Simulation summary

1. epsilon-indium monoselenide, uniaxial strain ∥ [11-20]: +1.5%: vdW-DF3-opt2 lowest optical phonon at the zone centre (negative if imaginary) 17.78 cm⁻¹
2. TaBaN2 (R-3m): PET-OMat-S (machine-learned potential) lowest optical phonon at the zone centre (negative if imaginary) 34.00 cm⁻¹
3. RbK2H2F (I4/mmm), +0.75% biaxial strain in the (001) plane: DFT-r2SCAN lowest optical phonon at the zone centre (negative if imaginary) 59.32 cm⁻¹, mean electronic relative permittivity 2.384, long-wavelength refractive index (mean over directions) 1.544, birefringence (extraordinary less ordinary index) 0.003
4. RaNa4P2 (R-3m), uniaxial strain ∥ [1-100]: -1%: DFT-PBEsol lowest optical phonon at the zone centre (negative if imaginary) 55.72 cm⁻¹